| crystal | system | method | remark | result |
|---|---|---|---|---|
| MoSi2(101)/CuInS2(101) junction | - | r²SCAN+rVV10 | this method failed a lab check: work of separation | W_sep 1.33 J m-2 |
| IrSi on BP(001) | - | r²SCAN with HSE06 band edges | this method failed a lab check: a barrier's change between two contacts on one III–V crystal; this method failed a lab check: a barrier's change between two nitrides or other such compounds on Si or Ge | electron injection barrier 1.28 eV; hole injection barrier 0.67 eV |
| TaSi2(10-11)/NbO2(101) junction | - | r²SCAN+rVV10 | this method failed a lab check: work of separation | W_sep 1.57 J m-2 |
| bilayer with MoSeTe on top of WS2 | - | r²SCAN+rVV10 | - | areal binding energy 17.69 meV/Å²; vertical distance between the layers 3.677 angstrom; dipole-induced potential step at the interface -0.086 eV |
| film of YGa6 on SiGe(110) | - | r²SCAN with HSE06 band edges | this method failed its lab check | electron injection barrier 0.60 eV; hole injection barrier 0.43 eV |
| Ti(0001) on a Zr3GeO8(101) substrate | - | r²SCAN+rVV10 with HSE06 band edges | this method failed a lab check: a barrier's change between two metals on one substrate | electron injection barrier 0.84 eV; hole injection barrier 4.87 eV |
| Ag(001) on YAlO3(100) (orthorhombic perovskite structure) | - | r²SCAN+rVV10 | - | interface distance d_int 2.17 angstrom |
| substitutional P on the Ge/Si site at the Ti5Si3(0001)/Si0.5Ge0.5(111) interface | 1.88×10¹⁴ per cm² | hybrid DFT (HSE06) | another sort of site lies lower; an idealized interface; the same calculation in r2SCAN failed its lab check | ΔSBH for electrons (doped − undoped) -0.04 eV |